{"compound": "monoclinic BaIr₂SbSn", "space_group": "P2₁/m, No. 11", "method": "DFT (r2SCAN)", "NN Ir–Sb separation [Å]": 2.65, "NN Ir–Sn separation [Å]": 2.70, "NN Ba–Ir separation [Å]": 3.22}
{"compound": "tetragonal Br₅K₂Ni", "space_group": "P4/mmm, No. 123", "method": "hybrid DFT (HSE06)", "calculated VBM–CBM gap [eV]": 0.00}
{"compound": "orthorhombic AlRhRuSc", "space_group": "Pmmm, No. 47", "method": "DFT (r2SCAN)", "shear modulus G [GPa]": 86.4, "Young's modulus E [GPa]": 223, "Poisson's ratio": 0.29, "ρ [g/cm³]": 7.78, "inverse volume compressibility [GPa]": 180, "A^U": 0.16}
{"compound": "rhombohedral BaO₈P₂Zn₂", "space_group": "R3̄, No. 148", "method": "DFT (r2SCAN)", "formation energy relative to the convex hull [meV/atom]": 25, "energy of cohesion [eV per atom]": 5.14, "ρ [g/cm³]": 4.81}